Simulation summary

| compound | case | method | energy of the next electron configuration found above the lowest (1.8 Å apart) [eV] | energy of the next electron configuration found above the lowest (2 Å apart) [eV] |
|---|---|---|---|---|
| isolated Br⁰–Os⁰ atom pair | in the lowest electronic state located | scalar-relativistic r²SCAN | 0.63 | 0.59 |